- Pb2Ge3C [No. 8], at p = 8 GPa: DFT-r2SCAN lattice constant a 12.99 Å, lattice constant b 3.915 Å, lattice constant c 5.636 Å, density 8.226 g/cm³, mean distance to the nearest neighbour 2.203 Å, shortest distance from Pb to its first shell of neighbours 2.252 Å
- BaLi4Y4 [No. 139]: DFT-r2SCAN volume 31 Å³/atom
- NbCo3NiAg [No. 160]: DFT-PBEsol density of states within about 0.2 eV of the Fermi level 1.067 states/eV per atom, spin polarisation near the Fermi level -43.86 %, largest spin moment on one atom 0.877 μB
- Au8Ag3 [C2/m], -3% biaxial strain in the (001) plane: OFR2 density of states within about 0.4 eV of the Fermi level 0.264 states/eV per atom
- rock salt magnesium monosulfide: GW (G0W0@PBE) theoretical smallest direct gap 5.055 eV
- Be3CdHg3S7 [No. 160], ε_[0001] = +0.5%, uniaxial: DFT-PBEsol (remark: doubtful: the gap is so narrow that the bands may be inverted) hole mass (harmonic mean over directions) 0.197 m_e
- TiFe3Tl2 [P4/mmm]: DFT-HSE06 (remark: doubtful: it includes the strain energy of another functional's geometry) formation energy 0.3 eV/atom
- PSF3 (trifluorophosphine sulfide) [No. 31], at p = 4 GPa: HSE06+D3 lattice constant a 6.076 Å, lattice constant b 5.612 Å, lattice constant c 4.472 Å, density 2.614 g/cm³, mean distance to the nearest neighbour 1.596 Å, shortest distance from S to its first shell of neighbours 1.852 Å
- Sr2Ni3 [P-3m1]: DFT-r2SCAN bulk modulus 41 GPa
- ordered Cs1.5Rb0.5O [No. 115]: B3PW91 theoretical smallest direct gap 3.118 eV
- BaSnS3 [No. 63]: HLE17 (remark: doubtful: the gap is so narrow that the bands may be inverted) hole mass (harmonic mean over directions) 0.679 m_e
- YIn3C3 [P63/mmc]: PET-OMat-S (machine-learned potential) lowest optical phonon at the zone centre (negative if imaginary) 44.51 cm⁻¹
- Pu2Rh2In [No. 127], ε_[100] = +2.4%, uniaxial: PBEsol+SOC density of states within about 0.2 eV of the Fermi level 2.437 states/eV per atom, largest spin moment on one atom 4.391 μB, largest orbital moment on one atom, in size 2.527 μB
- Nb6ZnBi2 [P-62m]: PET-MAD-S 1.6 (machine-learned potential) formation energy 0.1 eV/atom
- chalcopyrite ZnSnN2 [I-42d]: DFT-r2SCAN volume 14 Å³/atom
- TlInF6 [R-3], on the lattice of BiInF6: DFT-PBEsol bulk modulus 12 GPa
- MgHg3Te4 [P-4m2]: DFT-r2SCAN (remark: doubtful: the gap is so narrow that the bands may be inverted) electron effective mass 0.03 m_e
- In2CS [No. 122]: SevenNet-l3i5 (machine-learned potential) lowest optical phonon at the zone centre (negative if imaginary) 76.61 cm⁻¹
- Sr2TiPtO6 [I4/m]: DFT-HSE06 theoretical band gap 2.5 eV
- Y6IrO12 [R-3], +4.5% uniaxial strain along [0001]: DFT-r2SCAN volume 14 Å³/atom
- CaCoSn [No. 129]: PBEsol+SOC theoretical band gap 0.0 eV
- As2O3 [R3m], -2% uniaxial strain along [1-100]: DFT (LDA) (remark: doubtful: it relaxed to a cell whose proportions differ from the given one's by over 8%) electron effective mass 0.46 m_e
- Rb2PbBr4 [C2/m]: vdW-DF3-opt2 (remark: doubtful: it includes the strain energy of another functional's geometry) formation energy -1.6 eV/atom
- CuFe3PtNi [No. 25], at p = 2.5 GPa: DFT-PBEsol volume 12 Å³/atom